Calculated properties

- bare TiN(100), MoOF4 adsorbed on a full inhibitor layer of butanethiol (bound by BuSH → C4H9S* + ½ H2; 5.6 per nm²), less one molecule per cell,, 1.78 nm² cell: transition-state theory on optB88-vdW//r2SCAN+rVV10 (remark: not checked against measurements; it binds more strongly between the inhibitors; the adsorbed precursor is ionized, so this holds only at about one per cell; the reference layer relaxed to a lower form; with estimated vibrations) Arrhenius Ea for molecular desorption at 400 °C 0.73 eV, lg(k_des/s⁻¹), molecular desorption, T = 250 °C 8.8, lg(k_des/s⁻¹), molecular desorption, T = 400 °C 10.4, lg(k_des/s⁻¹), molecular desorption, T = 550 °C 11.4
- amorphous InGaZnO4 (cooled at 270 K/ps), O atom (bonded to 1 In and 2 Ga at 1.82 to 2.30 Å), defect-free, quenched sample 8: r2SCAN with semicore states (remark: such values missed their lab check; a learned potential made the glass) oxygen-17 quadrupolar coupling C_Q 5.51 MHz
- single Y atom on unsupported 1H-phase MoSe2 monolayer with one Mo atom removed, adsorption geometry, 80-atom sheet under periodic boundary conditions: r2SCAN+rVV10 HOMO energy relative to the vacuum level on the atom's side -4.46 eV, LUMO level, with the atom-side vacuum level as zero -3.94 eV
- an extra In atom in amorphous SiO2, Fermi level at mid-gap: PBEsol on r2SCAN geometries (remark: not checked against measurements; a learned potential made the glass) energetically favored charge state 1 e